Calculated properties

| Compound | Symmetry | Case | Functional | Remark | Result |
|---|---|---|---|---|---|
| CHC(O)CHC(C)O(a) → CC(O)CHC(C)O(a) + H(a) on the Rh(211) facet | - | - | harmonic transition-state theory on optB88-vdW//rev-vdW-DF2 | the same calculation in rev-vdW-DF2 missed its lab check on barriers | log10 of the forward rate constant in s⁻¹ (200 °C) 8.1; log10 of the forward rate constant in s⁻¹ (300 °C) 9.0; log10 of the forward rate constant in s⁻¹ (400 °C) 9.7; log10 of the backward rate constant in s⁻¹ (300 °C, per site at unit coverages) 4.0 |
| clean NiAl(110) slab | - | C atom (bonded to 3 F and C) of intact adsorbed CF3COOH, surface concentration Γ = 1.08 nm⁻² | r2SCAN ΔSCF on r2SCAN+rVV10 geometries | its lab check passed, but had no case like this | core-level C 1s binding energy (from the Fermi level, calibrated to one measured line) 291.44 eV |
| amorphous In-Ga-Zn oxide (In:Ga:Zn = 5:1:3) | - | O atom (bonded to 1 In, 1 Ga and 1 Zn at 1.81 to 2.12 Å), defect-free, quenched sample 3 | r2SCAN with semicore states | such values missed their lab check; a learned potential made the glass | quadrupole coupling C_Q of ¹⁷O 5.29 MHz |
| an O vacancy holding one H in amorphous In-Ga-Zn oxide (In:Ga:Zn = 1:3:2) | - | Fermi level at the conduction band minimum, against ½O2 and ½H2 | HISS | a learned potential made the glass; not checked against measurements; some of its traps are shallow in r2SCAN, and may ionise in a larger cell | standard deviation over sites of the formation energy (charge -1) 0.56 eV |
| anatase titanium(IV) oxide | I4_1/amd | substitutional scandium impurity at the titanium site, charge -1, atom: O with 2 Ti at 1.90 to 1.91 Å and 1 Sc at 2.12 Å, 2.1 Å from the defect | r2SCAN ΔSCF | such values missed their lab check | core-level O 1s binding-energy shift (relative to the perfect crystal) -0.26 eV; initial-state part of the O 1s shift (relative to the perfect crystal) -0.31 eV; final-state (screening) part of the O 1s shift (relative to the perfect crystal) 0.05 eV |
| amorphous-phase Ta2O5 | - | reaction Ta-O + NH3 → Ta-NH2 + H-O of one molecule with one Ta-O bond, lowest-lying among such bonds considered | r2SCAN on r2SCAN+rVV10 geometries | barely checked against measurements; a learned potential made the glass; probably about 0.2 eV too low, to judge by coupled cluster on molecules; the search is unsure in glasses with a metal; the attacked bond doesn't fully break; includes a lasting rearrangement of the glass; a higher saddle may lie on the way | transition-state energy (relative to the free gas and the empty glass) 0.27 eV |
| Si0.5Ge0.5(100)-(2×1), with one H on each dimer atom, after adsorbing 2.4 HCl per nm² | - | 1.23 nm² cell | r2SCAN+rVV10 | a rebuilt layer, which a real surface needn't reach; one random arrangement of the alloy | mean Bader charge (added Cl bonded to 1 Si) -0.77 e; mean Cl-Si bond length (added Cl bonded to 1 Si) 2.051 Å |
| m-ZrO2(010) with TiN(001) top and bottom electrodes and 5.5 additional O atoms per nm² | - | N atom (bonded to 1 N at 1.35 Å and 3 Ti at 2.01 to 2.06 Å; 2.7 Å from the defect's centre; in the electrode's outer plane) at interstitial O (2.4 Å into the electrode from the electrode's outer plane) in a stack | r2SCAN ΔSCF | atoms' shifts narrowly missed their lab check; one small model of the interface; includes a wider rearrangement of the stack; atoms move off their sites | core-level N 1s binding-energy shift (relative to the same atom without the defect) 0.50 eV |
| gaseous CoOI | - | name: iodooxocobalt | CCSD(T)//ωB97X-D3(BJ) | not checked against measurements; probably a little low, as the bonds to iodine come out too short | vertical electron affinity 2.81 eV; anion vertical detachment energy 2.93 eV |
| bare Mo(110) | - | MoOF4 adsorbed on a full inhibitor layer of bis(dimethylamino)dimethylsilane (bound by SiMe2(NMe2)2 → SiC6H17N2* + ½ H2; 2.0 per nm²), 1.54 nm² cell | rev-vdW-DF2//r2SCAN+rVV10 | not checked against measurements; its electronic state is in doubt; the inhibitors move aside, over an unknown barrier | molecular adsorption energy (negative if bound) -3.33 eV |
| polar o-phase (Pca21) ZrO2 (100) film with 6 layers of metal ions and vacuum on both sides | - | polar along c, each face carrying 1 H2O per 26 Å² surface cell | r2SCAN+rVV10 | the same calculation in HSE06 missed its lab check; sensitive to the arrangement of H; the k-mesh can miss a band edge | ionisation energy (from the bulk band edge, mean of both faces) 7.17 eV |
| N_O in a-InGaZnO4 | - | on O site, pre-defect bond distances 1.97 Å to Zn and 2.06/2.20/2.21 Å to In | HSE06 (relaxed in HSE06) | a learned potential made the glass; not checked against measurements, and a related check on crystals missed; one site in one model | effective correlation energy U 0.54 eV |
| polar orthorhombic (Pca21) HfO2 with Al on 12.5% of the cation sites and compensating vacancies on 3.12% of the O sites, with the dopants clustered on neighbouring sites | - | stress-free, Hf28Al4O62 cell, uniform polarization reversal with the polar and spacer layers swapping roles | r2SCAN+rVV10 | not checked against measurements | switching barrier 68.3 meV per formula unit; energy of the reversed state relative to the start, with the dopants left in place 36.9 meV per formula unit; spontaneous polarization (half the charge switched along c) 43.6 μC/cm² |
| CH3CHCH3* → CH3CCH3* + H* on Ni/Si-terminated NiSi(111) | - | - | optB88-vdW//rev-vdW-DF2 | the same calculation in rev-vdW-DF2 missed its lab check; the barrier may be too low, as DFT didn't follow the whole path | activation barrier from the adsorbed reactant 1.53 eV |
| amorphous Al2O3 with 7.2 OH per nm² | - | reaction C3H9OSi* + H2 → C3H10OSi + H* at a full inhibitor layer of (diethylamino)trimethylsilane (bound by SiMe3(NEt2) + H* → SiC3H9* + C4H11N; 2.7 per nm²), 1.11 nm² cell | optB88-vdW//r2SCAN+rVV10 | r2SCAN+rVV10 missed its lab check on layers' densities and losses; one patch of a glass that a learned potential made; the slab has a lower form | activation barrier (from the adsorbed state) 1.77 eV; transition-state energy (relative to the separated reactants) 1.69 eV; reaction energy (from the separated reactants to the adsorbed products) 1.05 eV; reaction energy (from the separated reactants to the separated products) 2.39 eV; desorption energy of the gaseous product 1.35 eV |
| beta-trisilicon tetranitride | P6_3/m | phosphorus–boron defect pair (P_Si–B_Si), charge -1, spin 1/2, about C1 symmetry, nucleus: Si with 4 N at 1.73 to 1.74 Å, 4.89 Å from the atom with the most spin | r2SCAN on HSE06 geometries | this charge is never the stable one | net spin on the atom (in its Voronoi cell) 0.010 electrons |